Computed values

In2Ga4ScAlSe12 in P1, +1.5% biaxial strain in the (010) plane
functional: PBEsol0
remark: doubtful: it includes the strain energy of another functional's geometry
total energy per atom referenced to zero strain: 2.974 meV/atom

Ba2NbO6Sc in P4/mmm, +1.5% isotropic strain within the (001) plane
functional: PET-MAD-S 1.6 (machine-learned potential)
total energy per atom referenced to zero strain: 6.145 meV/atom
mean biaxial stress (tension positive): 4.551 GPa

ordered Sc0.5In0.5N in P3m1, +1.5% isotropic strain within the (0001) plane
functional: r2SCAN
total energy per atom referenced to zero strain: 4.010 meV/atom
mean biaxial stress (tension positive): 2.813 GPa

HfPt2SSe5, 2D form, uniaxial strain ε_xx = +2%, x ∥ shortest lattice vector
functional: MACE-MPA-0 (machine-learned potential)
total energy per atom referenced to zero strain: 3.110 meV/atom
uniaxial membrane stress (negative in compression): 1.308 N/m

calcite calcium carbonate, +2.25% shear deformation between [1-100] and [0001]
functional: LAK
total energy per atom referenced to zero strain: 0.820 meV/atom
shear stress: 0.897 GPa

Pb3Zr2TiO9 in Amm2, -3% biaxial strain in the (100) plane
functional: r2SCAN
total energy per atom referenced to zero strain: 19.20 meV/atom
mean biaxial stress (tension positive): -8.065 GPa

BiMn2O6Sc in R3, -1.6% isotropic strain within the (0001) plane
functional: MACE-MPA-0 (machine-learned potential)
total energy per atom referenced to zero strain: 5.319 meV/atom
mean biaxial stress (tension positive): -4.368 GPa

AlInO6Zn3 in R3m, uniaxial strain ∥ [1-100]: -2.4%
functional: PET-OMat-S (machine-learned potential)
total energy per atom referenced to zero strain: 3.120 meV/atom
σ (uniaxial, tension positive): -3.431 GPa

KLaSn2O6 in P4/mmm, +1% biaxial strain in the (001) plane
functional: SevenNet-l3i5 (machine-learned potential)
total energy per atom referenced to zero strain: 2.448 meV/atom
mean biaxial stress (tension positive): 2.797 GPa

dipotassium monofluorophosphate in Pnma, uniaxial strain ∥ [100]: +2.4%
functional: PBEsol
total energy per atom referenced to zero strain: 0.785 meV/atom
σ (uniaxial, tension positive): 0.853 GPa

O5TiW in Pmn2_1, -0.5% isotropic strain within the (001) plane
functional: MACE-MPA-0 (machine-learned potential)
total energy per atom referenced to zero strain: 0.617 meV/atom
mean biaxial stress (tension positive): -1.489 GPa

GaIn2Sb3 in P3m1, uniaxial strain ∥ [0001]: -3%
functional: SevenNet-l3i5 (machine-learned potential)
total energy per atom referenced to zero strain: 4.074 meV/atom
σ (uniaxial, tension positive): -1.241 GPa

ordered W0.5Mo0.5S2, 2D form, biaxial strain ε_∥ = +4%
functional: PET-OMAD-S (machine-learned potential)
total energy per atom referenced to zero strain: 46.44 meV/atom
mean in-plane 2D stress (positive = tensile): 6.029 N/m

Cd3Se2Te in P3m1, +1.2% shear deformation between [1-100] and [11-20]
functional: PBE
total energy per atom referenced to zero strain: 0.234 meV/atom
shear stress: 0.189 GPa

inverse spinel ferroferric oxide, uniaxial strain ∥ [001]: +2%
functional: SevenNet-l3i5 (machine-learned potential)
total energy per atom referenced to zero strain: 1.447 meV/atom
σ (uniaxial, tension positive): 2.089 GPa

Co2Zr in Fd-3m, +1% isotropic strain within the (001) plane
functional: EAM (force field)
total energy per atom referenced to zero strain: 1.765 meV/atom
mean biaxial stress (tension positive): 2.009 GPa

niobium phosphide in I4_1md, uniaxial strain ∥ [110]: -3%
functional: r2SCAN
total energy per atom referenced to zero strain: 17.92 meV/atom
σ (uniaxial, tension positive): -11.88 GPa

Pt2Si2Th in P4/nmm, -2% isotropic strain within the (001) plane
functional: PBEsol
remark: doubtful
total energy per atom referenced to zero strain: 10.52 meV/atom

GeSi3 in P3m1, +1.6% uniaxial strain along [0001], other dimensions held
functional: PBE
total energy per atom referenced to zero strain: 3.153 meV/atom
σ (uniaxial, tension positive): 2.937 GPa

OSSn in P2_13, uniaxial strain ∥ [110]: +2%
functional: r2SCAN
remark: doubtful: it includes the strain energy of another functional's geometry
total energy per atom referenced to zero strain: 2.249 meV/atom

anatase TiO2 in I41/amd, +1% uniaxial strain along [110]
functional: PBE
total energy per atom referenced to zero strain: 0.527 meV/atom
σ (uniaxial, tension positive): 1.601 GPa

Ag3Cu4Al3 in P3m1, +1.5% biaxial strain in the (0001) plane
functional: PET-MAD-S 1.6 (machine-learned potential)
total energy per atom referenced to zero strain: 3.592 meV/atom
mean biaxial stress (tension positive): 2.507 GPa

FeV in Pm-3m, -1.5% isotropic strain within the (001) plane
functional: PET-OMat-S (machine-learned potential)
total energy per atom referenced to zero strain: 2.432 meV/atom
mean biaxial stress (tension positive): -2.302 GPa

Ir5Ru3 in Amm2, -1.2% isotropic strain within the (001) plane
functional: r2SCAN
total energy per atom referenced to zero strain: 9.418 meV/atom
mean biaxial stress (tension positive): -9.163 GPa

Br2CoCrS2, 2D form, biaxial strain ε_∥ = -1%
functional: PET-OMat-S (machine-learned potential)
total energy per atom referenced to zero strain: 1.711 meV/atom
mean in-plane 2D stress (positive = tensile): -1.042 N/m

alpha-lanthanum metaborate, -1.2% isotropic strain within the (001) plane
functional: PET-OMAD-S (machine-learned potential)
total energy per atom referenced to zero strain: 1.257 meV/atom
mean biaxial stress (tension positive): -1.658 GPa

Al2O6TiY in P-3m1, +6.75% shear deformation between [1-100] and [0001]
functional: PET-OMat-S (machine-learned potential)
total energy per atom referenced to zero strain: 18.86 meV/atom
shear stress: 8.187 GPa

ordered W0.25Mo0.75S2 in Pmm2, +3% isotropic strain within the (010) plane
functional: GFN1-xTB (tight binding)
remark: doubtful: it relaxed to a cell whose proportions differ from the given one's by over 8%
total energy per atom referenced to zero strain: 18.73 meV/atom
mean biaxial stress (tension positive): 5.423 GPa

GaPb3 in P6_3/mmc, +3% isotropic strain within the (0001) plane
functional: PBE
remark: doubtful
total energy per atom referenced to zero strain: 10.25 meV/atom

trisodium vanadate in I-42m, +2.4% isotropic strain within the (001) plane
functional: SevenNet-l3i5 (machine-learned potential)
total energy per atom referenced to zero strain: 2.331 meV/atom
mean biaxial stress (tension positive): 0.958 GPa

Li2MnCoAs2 in P-4m2, +2.4% biaxial strain in the (001) plane, other dimensions held
functional: MACE-MPA-0 (machine-learned potential)
total energy per atom referenced to zero strain: 7.589 meV/atom
mean biaxial stress (tension positive): 3.151 GPa

ordered Zr0.5Ti0.5H2 in C2/m, -2% isotropic strain within the (001) plane
functional: MACE-MPA-0 (machine-learned potential)
remark: doubtful
total energy per atom referenced to zero strain: 4.662 meV/atom
mean biaxial stress (tension positive): -4.434 GPa